Simulation summary

[r2SCAN+rVV10] tetragonal BaSrTi2O6(100) [perovskite (110)] with a monoclinic SrNb2O6(010) overlayer: work of separation = 2.06 J m⁻², shortest interatomic distance across the interface = 1.92 Å, interface dipole potential step ΔV = 0.01 eV
[r2SCAN+rVV10] P63/mmc TiSe(10-10) on P21/c HfO2(11-1) (remark: this method failed a lab check: work of separation): work of separation = 1.04 J m⁻²
[r2SCAN+rVV10] hexagonal Ta3AlC2(0001) with a tetragonal Ta4N5(100) overlayer: work of separation = 3.96 J m⁻², shortest interatomic distance across the interface = 2.17 Å, work function difference (Ta4N5 minus Ta3AlC2) = -1.58 eV
[r2SCAN+rVV10] In(101) on NaF(001) (rock salt structure) (remark: this method failed a lab check: a work of adhesion's change between two substrates): work of separation = 0.28 J m⁻², work of adhesion Wad (at most 2γ_metal) = 0.28 J m⁻², θc = 117 degrees
[r2SCAN+rVV10] cubic SrTiO3(100) with a monoclinic CuAl(001) overlayer (remark: this method failed a lab check: work of separation): work of separation = 2.19 J m⁻²
[r2SCAN+rVV10] cubic CdS(100) with a tetragonal Mo2N(001) overlayer (remark: this method failed a lab check: work of separation): work of separation = 2.03 J m⁻²
[r2SCAN+rVV10] orthorhombic perovskite SrNbO3(010) with a delafossite PtCoO2(0001) overlayer: work of separation = 4.04 J m⁻², shortest interatomic distance across the interface = 2.22 Å, work function difference (PtCoO2 minus SrNbO3) = 3.57 eV
[r2SCAN+rVV10] Na2O(110) with a NiAl(110) overlayer (remark: this method failed its lab check): work of separation = 1.37 J m⁻², work of adhesion Wad (at most 2γ_metal) = 1.37 J m⁻², θc = 108 degrees
[r2SCAN+rVV10] P42/mnm IrO2(101) on R-3c IrF3(11-20) (remark: this method failed a lab check: work of separation): work of separation = 3.10 J m⁻²
[r2SCAN+rVV10] cubic CaSe(100) with a cubic Ca(100) overlayer (remark: this method failed a lab check: work of separation): work of separation = 0.49 J m⁻²
[r2SCAN+rVV10] orthorhombic V2B3(010) with a tetragonal Ba2Nb5O9(001) overlayer: work of separation = 4.57 J m⁻², shortest interatomic distance across the interface = 1.98 Å, work function difference (Ba2Nb5O9 minus V2B3) = -0.88 eV
[r2SCAN+rVV10] marcasite-type OsSb2(010) with a rhombohedral Sb(0001) overlayer (remark: this method failed a lab check: work of separation): work of separation = 0.88 J m⁻²